First-principles data

At the r²SCAN level, intermetallic Sc5Sn3 (P63/mcm, #193) shows a stiffness matrix element C11 of 167 GPa, a stiffness matrix element C12 of 53.4 GPa, a stiffness matrix element C13 of 32.3 GPa, a stiffness matrix element C33 of 134 GPa and a stiffness matrix element C44 of 53.7 GPa.
At the r2SCAN+U level, zinc indium chromium oxide (ZnIn2CrO6) (P1, #1) shows a stiffness matrix element C45 of 1.8 GPa, a stiffness matrix element C46 of -1.1 GPa and a stiffness matrix element C56 of 18.6 GPa.
According to r²SCAN, lanthanum aluminum silicide (La3Al2Si4) (C2/m, #12) has a stiffness matrix element C44 of 50.4 GPa, a stiffness matrix element C55 of 40.6 GPa, a stiffness matrix element C66 of 52.6 GPa, a stiffness matrix element C15 of -16.7 GPa, a stiffness matrix element C25 of -10.4 GPa and a stiffness matrix element C35 of -5.8 GPa.
According to r²SCAN, intermetallic Nb3Ru3Pd2 (Pmmm, #47) has a stiffness matrix element C44 of 138 GPa, a stiffness matrix element C55 of 110 GPa and a stiffness matrix element C66 of 130 GPa.
According to r2SCAN+rVV10, C14H9LaN2O10 (P-1, #2) has a stiffness matrix element C24 of -14.6 GPa, a stiffness matrix element C25 of -16.2 GPa, a stiffness matrix element C26 of 13.0 GPa, a stiffness matrix element C34 of 1.6 GPa, a stiffness matrix element C35 of -33.1 GPa and a stiffness matrix element C36 of 1.3 GPa.
At the r2SCAN+rVV10 level, C9H6DyN3O7 (P-1, #2) shows a stiffness matrix element C44 of 24.2 GPa, a stiffness matrix element C55 of 9.3 GPa, a stiffness matrix element C66 of 22.4 GPa, a stiffness matrix element C14 of -8.3 GPa, a stiffness matrix element C15 of 1.2 GPa and a stiffness matrix element C16 of -16.1 GPa.
According to r²SCAN, yttrium gallium silicide (Y2GaSi) (Amm2, #38) has a stiffness matrix element C44 of 55.7 GPa, a stiffness matrix element C55 of 51.7 GPa and a stiffness matrix element C66 of 88.5 GPa.
According to r²SCAN, intermetallic MnPd4In (C2/m, #12) has a stiffness matrix element C46 of -4.6 GPa.
At the r2SCAN+rVV10 level, C8H5Mn2NO8 (P-1, #2) shows a stiffness matrix element C24 of 1.1 GPa, a stiffness matrix element C25 of 0.0 GPa, a stiffness matrix element C26 of 1.6 GPa, a stiffness matrix element C34 of 0.7 GPa, a stiffness matrix element C35 of 10.8 GPa and a stiffness matrix element C36 of 1.6 GPa.
At the r²SCAN level, α-KGdW2O8 shows a stiffness matrix element C11 of 132 GPa, a stiffness matrix element C12 of 63.2 GPa, a stiffness matrix element C13 of 74.9 GPa, a stiffness matrix element C22 of 170 GPa, a stiffness matrix element C23 of 88.8 GPa and a stiffness matrix element C33 of 162 GPa.
According to r²SCAN, intermetallic Y5Sc4In4 (I4/m, #87) (remark: elastically unstable) has a stiffness matrix element C16 of 14.8 GPa.
According to r²SCAN, intermetallic Y5Cu (P4/mmm, #123) has a stiffness matrix element C11 of 90.2 GPa, a stiffness matrix element C12 of 15.7 GPa, a stiffness matrix element C13 of 34.5 GPa, a stiffness matrix element C33 of 55.7 GPa, a stiffness matrix element C44 of 33.8 GPa and a stiffness matrix element C66 of 16.7 GPa.
At the r2SCAN+rVV10 level, In2GeTe4 (I-42m, #121) (remark: elastically unstable) shows a stiffness matrix element C11 of 32.9 GPa, a stiffness matrix element C12 of 29.6 GPa, a stiffness matrix element C13 of 18.6 GPa, a stiffness matrix element C33 of 25.3 GPa, a stiffness matrix element C44 of -15.1 GPa and a stiffness matrix element C66 of 11.0 GPa.
According to r²SCAN, Pb2TeO5 (C2/c, #15) has a stiffness matrix element C11 of 102 GPa, a stiffness matrix element C12 of 55.3 GPa, a stiffness matrix element C13 of 64.6 GPa, a stiffness matrix element C22 of 118 GPa, a stiffness matrix element C23 of 47.3 GPa and a stiffness matrix element C33 of 190 GPa.
At the r²SCAN level, intermetallic RhZn13 (C2/m, #12) shows a stiffness matrix element C11 of 170 GPa, a stiffness matrix element C12 of 89.2 GPa, a stiffness matrix element C13 of 72.7 GPa, a stiffness matrix element C22 of 135 GPa, a stiffness matrix element C23 of 79.4 GPa and a stiffness matrix element C33 of 165 GPa.
At the r²SCAN level, scandium vanadium carbide (Sc3VC3) (Cmcm, #63) shows a stiffness matrix element C11 of 272 GPa, a stiffness matrix element C12 of 125 GPa, a stiffness matrix element C13 of 78.2 GPa, a stiffness matrix element C22 of 185 GPa, a stiffness matrix element C23 of 63.5 GPa and a stiffness matrix element C33 of 304 GPa.